reduced-density amorphous InGaZnO4 (ρ = 5.24 g cm⁻³), Ga atom (bonded to 4 O at 1.83 to 1.90 Å), quenched sample no. 7, free of defects by HSE06 on r²SCAN geometries (remark: such values missed their lab check; a learned potential made the glass) -> quadrupole coupling C_Q of ⁷¹Ga -16.7 MHz